Computed values

Formula, Space group, Case, Method, Remark, Result
trigonal GaBP2, "P3m1, no. 156", -, GGA-PBEsol, -, unit-cell parameter a 3.488 Å; c lattice constant 5.907 Å; density 3.801 g/cc; average nearest-neighbor distance 2.074 Å; closest atom–atom distance 1.974 Å
rock salt CsCl(001) surface, "Fm-3m, no. 225", 10.3 Å thick layer, GGA-PBEsol, -, average nearest-neighbor distance 3.413 Å; extent of the slab's atomic coordinates along the surface normal 6.831 Å; closest atom–atom distance 3.411 Å
monoclinic TiV3CoPd3Si4, "Pm, no. 6", -, SevenNet-l3i5 (machine-learned potential), -, formation energy -0.6 eV atom⁻¹
ilmenite NaNbO3(10-11) surface, -, 13.3 Å thick layer, GGA-PBE, doubtful: it includes the strain energy of another functional's geometry, γ_surf 0.7 J m-2